Simulation summary

monoclinic zirconium dioxide, oxygen-hafnium pair (O_i–Hf_Zr), charge +1, spin 1/2, about C1 symmetry, nucleus: Zr with 8 O at 2.10 to 2.30 Å, 2.19 Å from the atom with the most spin | hybrid DFT (HSE06) (remark: this charge is never the stable one; the isotropic part is numerically unsure by about 3 MHz; the isotropic part lacks core polarization) | isotropic component of the ⁹¹Zr hyperfine tensor: 9.66 MHz
ordered Hf0.5Zr0.5O2 (space group Pc), yttrium-scandium pair (Y_Zr–Sc_Hf), polar orthorhombic phase, Hf and Zr in alternate (001) planes, charge -1, spin 1/2, about C1 symmetry, nucleus: Zr with 7 O at 1.99 to 2.27 Å, 3.13 Å from the atom with the most spin | DD-PBE0 on HSE06 geometries (remark: this charge is never the stable one; the isotropic part is numerically unsure by about 3 MHz; the isotropic part lacks core polarization) | isotropic component of the ⁹¹Zr hyperfine tensor: 2.21 MHz